- amorphous gallium zinc oxide with an atomic Ga:Zn ratio of 2:1, O atom (bonded to 3 Ga; to 3 Ga and 1 Zn without the defect; 2.28 Å from the defect) at interstitial H (charge -1; as a hydroxyl; nearest metals Ga at 2.4 Å, Zn at 2.4 Å, Zn at 2.5 Å, Ga at 3.0 Å and Ga at 3.4 Å): r2SCAN (remark: such values missed their lab check; a learned potential made the glass; metals trap two of the electrons; includes a lasting rearrangement of the glass) ¹⁷O quadrupole coupling constant (C_Q) 4.75 MHz, EFG asymmetry parameter η 0.53
- SiH₃SiHSiH₃* on CO-precovered Ni-terminated δ-Ni₂Si(100) (cell axes ordered b < a < c, 5.7 CO per nm²), supercell area of 1.05 nm²: optB88-vdW//rev-vdW-DF2 (remark: the same calculation in rev-vdW-DF2 missed its lab check on clean surfaces; the layer rearranges into a higher form than its reference, and a lower one may exist; an adsorbate has partly split) E_form using SiH₄ gas and H₂ gas as references -1.53 eV
- LiF(100) facet, ligand transfer F* + AlH(CH3)2 → H* + AlF(CH3)2, which hands H to a top Li atom (originally bonded to 5 F), 1.18 nm² supercell: rev-vdW-DF2//r2SCAN+rVV10 (remark: not checked against measurements; the ligand ends on another atom) overall reaction energy, separated reactants to separated products 0.67 eV
- 4H-SiC, Si(C)–Al(Si) center, 4H polytype, charge 0, spin 1/2, on the quasi-cubic site of C and the quasi-cubic site of Si, about C3v symmetry, nucleus: Si with 3 Si at 2.16 to 2.17 Å and 1 Al at 2.36 Å, part of the defect and with the most spin: HSE06 (remark: the isotropic part lacks core polarization) eigenvalue of A(²⁹Si) closest to zero -73.0 MHz, intermediate-magnitude principal value of the ²⁹Si hyperfine tensor -73.0 MHz, largest-magnitude principal component of A(²⁹Si) -260 MHz
- clean InN(000-1)-2×2 with In adatoms, reaction Ga(C2H5)3(g) → Ga(C2H5)2* + C2H5* (dissociative adsorption; Ga(C2H5)2 goes to the N rest atom and C2H5 to the In adatom) at an adatom and the nearest rest atom (bare In and bare N), 1.30 nm² cell: HSE06-D3(BJ)//r2SCAN+rVV10 (remark: r2SCAN+rVV10 missed its lab check on barriers; a barrierless path may exist; a lower path may exist) Ea (relative to the adsorbed state) 0.03 eV, ΔE‡ measured from the infinitely separated reactants -2.77 eV, reverse activation energy 1.08 eV
- transition state in the aqueous cleavage of the Ge-H bond of GeH(SiH3)2-H (a cluster model of SiGe) by water (helped by NH3), 3 further explicit waters, etchant at 1 mol/L, direct path with no adduct; at this point: Ge-O forms, Ge-H breaks and H transfer: ωB97M-V/SMD//B3LYP-D4 Ge(central)–H(leaving) Wiberg index 0.26, IAO net charge q(Ge) of the central atom 0.36 e, q_IAO(leaving H) -0.30 e, Wiberg bond index (WBI) for the incipient Ge–O bond 0.51
- Al(CH3)3 adsorbed on Al-terminated Al3Ta(110) precovered with 7.2 Br per nm², 1.4 nm² cell: optB88-vdW//rev-vdW-DF2 (remark: the same calculation in rev-vdW-DF2 missed its lab check on clean surfaces; the surface itself rearranges; the layer rearranges into a lower form than its reference; the layer has a lower arrangement that the search missed; may include a further rebuilding of the surface) binding energy to the surface (negative if bound) -0.69 eV
- amorphous In-Ga-Zn-O (In:Ga:Zn = 3:1:1), O atom (bonded to 3 In; 3.21 Å from the defect) at interstitial H (charge -1; as H on metal; nearest metals Zn at 1.7 Å, In at 1.8 Å, Zn at 2.8 Å, Ga at 3.1 Å and In at 3.2 Å): HSE06 on r2SCAN geometries (remark: such values missed their lab check; a learned potential made the glass; usually not the lowest form at this charge) ¹⁷O quadrupole coupling constant (C_Q) 5.64 MHz
- Si(100)-(2×1), with one H on each dimer atom, band of the rock of CH3 bonded to O (mixed with the O-C stretch of CH3 bonded to O; 2 modes per cell) at the reacting site after the step Si-H* + Hf(MeCp)2Me(OMe) → Si-Hf(MeCp)2(OMe)* + CH4, 1.2 nm² cell: PBEsol (remark: not checked against measurements; the product may have lower forms) out-of-plane IR intensity per cell 8.9 km/mol
- clean hexagonal La₂O₃(0001), Si atom (in SiH3; bonded to 3 H, and to O of the surface) of reacted Si2H6 (split into SiH3 (on O) and SiH3 (on La)), areal coverage of 0.83 per square nanometer: HSE06 ΔSCF on r2SCAN+rVV10 geometries (remark: not checked against measurements; other products may be lower; a little less sure, as it converged slowly) Si 2p3/2 core-level shift with respect to Si bound to 3 H and another Si in gaseous Si₂H₆ -0.69 eV
- amorphous indium gallium oxide with an atomic In:Ga ratio of 1:2, O atom (bonded to 1 In and 3 Ga; 3.03 Å from the defect) at interstitial H (charge +1; as a hydroxyl; nearest metals Ga at 2.5 Å, In at 2.9 Å, In at 2.9 Å, Ga at 3.0 Å and Ga at 3.2 Å): LAK on r2SCAN geometries (remark: such values missed their lab check; a learned potential made the glass; the structure isn't a minimum in HSE06) ¹⁷O quadrupole coupling constant (C_Q) -1.54 MHz
- a free-standing (001) film of 6 cation layers cut from monoclinic (P21/c) ZrO2, 2×1 cell, bare, doped with 1 Zn for Zr and 1 O vacancy per 54 Å² cell, dopants in the second cation layer: r2SCAN+rVV10 (remark: not checked against measurements) mean effective co-ordination number of zinc 4.2, average Zn bond length 1.984 Å, average Bader effective charge of Zn 1.33 e, smallest separation between zinc and a vacant oxygen site 2.98 Å, average change in bond vectors far from the dopants 0.03 Å
- monoclinic HfO₂, Ta(Hf)–Sr(Hf) center, charge 0, spin 1/2, about C1 symmetry, nucleus: O with 2 Hf at 2.03 to 2.09 Å, 1 O at 2.08 Å and 1 Sr at 2.37 Å, with the most spin: HSE06 Fermi contact hyperfine coupling a_iso of ¹⁷O -54.7 MHz, anisotropic ¹⁷O hyperfine coupling constant b (A∥ = a + 2b) -89.4 MHz, nuclear quadrupole coupling constant of ¹⁷O -8.91 MHz, EFG asymmetry parameter η 0.30, site spin magnetisation (Voronoi-cell integration) 0.547 electrons, s-orbital spin population in the atom's PAW sphere 0.010 electrons
- HfZrO₄ [Pc, monoclinic], La(Zr)–Al(Zr) center, polar orthorhombic, layer-by-layer Hf/Zr ordering on (001), defect charge -2: r2SCAN (remark: such values missed their lab check) initial-state shift in O 1s core-electron binding energy (ΔCEBE) from its perfect-crystal value, for a single atom 1.2 Å from the defect center -0.75 eV, initial-state shift in O 1s core-electron binding energy (ΔCEBE) from its perfect-crystal value, for a single atom 1.8 Å from the defect center -0.15 eV, initial-state shift in O 1s core-electron binding energy (ΔCEBE) from its perfect-crystal value, for a single atom 2.2 Å from the defect center -0.45 eV, initial-state shift in O 1s core-electron binding energy (ΔCEBE) from its perfect-crystal value, for a single atom 2.7 Å from the defect center -0.46 eV, initial-state shift in O 1s core-electron binding energy (ΔCEBE) from its perfect-crystal value, for a single atom 2.8 Å from the defect center -0.50 eV, mean initial-state O 1s binding energy shift of 2 atoms at 2.9 Å from the defect centre, relative to the pristine crystal -0.38 eV
- 3R-MoS₂ [R3m, rhombohedral], Pt(Mo) center, atoms exchanged with reservoirs of the pure elements: r2SCAN+rVV10 with HSE06 band edges (remark: not checked against measurements) defect formation energy with EF halfway between the VBM and CBM 4.98 eV, thermodynamically stable charge state at EF = E_VBM + Eg/2 -1 e
- pristine Ir(111), O atom (in C5H7O2; bonded to C, and to Ir of the surface; O-C 1.26 Å, O-surface Ir 2.16 Å) of the adsorbed product of the step Cu(acac)2 → Cu(acac)* + acac*, areal coverage of 0.98 per square nanometer: r2SCAN+rVV10 (remark: the product may have lower forms) z − z(top heavy atom of the adsorbate-free surface) 2.2 Å
- atomic Cl adsorbed on Ru/Si-terminated CsCl-type RuSi(110) precovered with 7.2 Cl per nm², supercell area of 0.97 nm²: rev-vdW-DF2 nearest surface Si distance from adsorbate Cl 2.23 Å, nearest surface Ru distance from adsorbate Cl 2.65 Å
- 3C-SiC (F-43m) with Mg on 3.12% of the C sites (1.5×10²¹ cm⁻³), periodic array of neutral dopants, at the undoped r2SCAN lattice, site symmetry 3m, no spin-orbit coupling: r2SCAN (remark: not checked against measurements; another form is close in energy, and other methods may prefer it; one dopant per cell can't show mixed charge states) number of delocalized host-band carriers per dopant atom 0.00
- In₂SSe bilayer of GaSe-type layers in AbbA BaaB stacking, the lower layer Se-In-In-S and the upper S-In-In-Se from the bottom, site letters run upward through the stack, cations lowercase and anions uppercase: rev-vdW-DF2 (remark: not checked against measurements) interlayer shear mode (SM) frequency for rigid layers 14.0 cm-1, LB mode frequency (rigid-layer approximation) 26.0 cm-1
- amorphous indium gallium oxide with an atomic In:Ga ratio of 1:5, O atom (neighbours Ga at 1.85 Å (which has 4 O), Ga at 1.92 Å (5 O), Ga at 1.94 Å (4 O)), quenched sample no. 2, free of defects, convolved with a 1 eV broadening function, energies calibrated on the observed peak of ZnO: LAK with a full core hole on r2SCAN geometries (remark: such values missed their lab check; a learned potential made the glass) E_onset (O K-edge, σ = 0.25 Mb) 532.85 eV, O K-edge XAS centroid (528–548 eV) 539.09 eV, energy of the 1st of 3 peaks in the oxygen K-edge X-ray absorption spectrum 534.5 eV, hν at the 2nd of 3 O K-edge absorption maxima 542.9 eV, photon energy at the 3rd of 3 O K-edge absorption maxima 545.5 eV
- Mo(CH2CHCH2)Cp(CO)2 adsorbed on Mo(321) precovered with 10.8 O per nm², supercell area of 1.67 nm²: optB88-vdW//rev-vdW-DF2 (remark: the same calculation in rev-vdW-DF2 missed its lab check on clean surfaces; an adsorbed state may be short-lived; it may split as it lands) binding energy to the surface (negative if bound) -1.06 eV
- a-TiSi₂O₆, one triplet O2 molecule: PBE0-D3(BJ) on r2SCAN+rVV10 geometries (remark: not checked against measurements; a learned potential made the glass; the search can miss sites where the gas takes an electron or reacts) activation energy for permeation, from the gas phase to the top of the easiest path through the glass (median of 5 cells) 0.91 eV, median diffusion activation energy ED (5 cells, maximum along the most favourable pathway through the glass, measured from the most stable site) 0.98 eV
- MoP [P-6m2], free-standing 1.13 nm thick (11-20) film, 7 atomic layers, with 5.6 Cl atoms/nm² adsorbed in an ordered layer on the top face, 300 K, current along [0001], by projection on atomic spheres: r2SCAN (remark: magnetic here, unlike the bulk, perhaps spuriously; functionals differ widely on its moments; the adsorbed atoms are so close that they probably repel and overlap) ballistic conductance projected onto the Cl adsorbate, normalized to the total 1.1 %, G_layer/G_total (ballistic, layer 1 from the top, Mo/P) 17.0 %, G_layer/G_total (ballistic, layer 2 from the top, Mo/P) 12.3 %, G_layer/G_total (ballistic, layer 3 from the top, Mo/P) 12.7 %, G_layer/G_total (ballistic, layer 4 from the top, Mo/P) 14.5 %, G_layer/G_total (ballistic, layer 5 from the top, Mo/P) 10.9 %
- (101)-oriented alpha-cristobalite SiO₂ with 4.9 Q3 Si-OH surface sites per nm², band of the bend of OH bonded to Si (mixed with the motion of the slab's own bonds; the lower in wavenumber of 2 such; one mode per cell) at the reacting site after the step O-HfCl3* + MeNH2 → O-HfCl2(NHMe)* + HCl (earlier: HfCl4 binds at O-H and loses Cl as HCl), 1.6 nm² surface cell: PBEsol (remark: not checked against measurements; another conformer than in r2SCAN+rVV10; the product may have lower forms; less sure, as it couples to atoms that were held) out-of-plane IR intensity per cell 83 km/mol
- polar orthorhombic (Pca21) ZrO2 with Al on 12.5% of the cation sites and compensating vacancies on 3.12% of the O sites, (111) film at 0% biaxial strain, one quasi-random Zr28Al4O62 cell: r2SCAN+rVV10 (remark: the polar phase is strongly distorted) ECN of Al 5.1, average bond length of Al 1.892 Å, ECN of Zr 6.3, average bond length of Zr 2.128 Å, ECN of O 3.1, average bond length of O 2.089 Å
- O vacancy with added Cl near the amorphous SiO₂/amorphous InGaZnO₄ interface, 0.8 Å from interface 1 on the amorphous InGaZnO₄ side: HSE06 (remark: one site in one model; the glass itself may hold the carrier; involves a charge at which the stack's own anions bond to each other; this method missed its lab check) ε(+3/+2) − E_VBM, a-InGaZnO₄ 0.20 eV
- H interstitial in amorphous In-Ga-Sn-Zn-O with atomic ratio In:Ga:Sn:Zn = 2:1:1:2, averaged over oxygen sites bound to 1 indium, 1 gallium and 1 tin atoms: r2SCAN (remark: a learned potential made the glass; not checked against measurements) energy offset from the mean O site, q = +1 0.04 eV
- H atom elimination from CHF₂CF₂CHF₂ upon gas-phase electron capture to leave the CHF₂CF₂CF₂⁻ anion, parent molecule: 1,1,2,2,3,3-hexafluoropropane: CCSD(T)//ωB97X-D3(BJ) (remark: not checked against measurements) thermochemical onset at 0 K 2.46 eV
- AsH3 adsorbed on fluorinated rutile SnO2(110), with 4.7 terminal F and 4.7 bridging F per nm², coverage 0.78 per nm², intact: r2SCAN+rVV10 shortest non-bonded adsorbate As to surface F distance 3.07 Å, largest As-H bond length change upon adsorption -0.014 Å
- InP [F4̄3m, cubic], ordered alloy with Be substituting for 1 of 8 In atoms, F4̄3m In₇BeP₈ cell, zero net charge, [111] tensile loading, transverse and shear stresses relaxed: r2SCAN elastic strain energy per atom under a tensile strain of 20.6% 219.7 meV/atom, elastic strain energy per atom under a tensile strain of 21.2% 229.1 meV/atom, elastic strain energy per atom under a tensile strain of 22.5% 246.4 meV/atom
- amorphous gallium zinc oxide with an atomic Ga:Zn ratio of 1:2, Zn atom (bonded to 4 O; 3.49 Å from the defect) at an O vacancy (charge 0; the missing O was bonded to 1 Ga and 3 Zn; nearest metals Zn at 1.4 Å, Ga at 1.7 Å, Zn at 2.5 Å, Zn at 2.7 Å and Zn at 2.8 Å): LAK on r2SCAN geometries (remark: such values missed their lab check; a learned potential made the glass; the sign means little, as η is near 1) ⁶⁷Zn quadrupolar coupling constant C_Q 22.5 MHz
- reaction Rh(EtCp)* + H* → Rh* + EtCpH* on Rh(100), EtCpH: 1-ethylcyclopentadiene: harmonic transition-state theory on r2SCAN+rVV10//rev-vdW-DF2 (remark: the same calculation in rev-vdW-DF2 missed its lab check on barriers; the path may rise further; only an estimate, as no saddle converged) log10 k_fwd (s⁻¹ per site, unit coverages) at 200 °C -9.5, log10 k_fwd (s⁻¹ per site, unit coverages) at 300 °C -5.9, log10 k_fwd (s⁻¹ per site, unit coverages) at 400 °C -3.3, lg(k_rev/s⁻¹) at 300 °C, site-normalised, unit coverages 0.0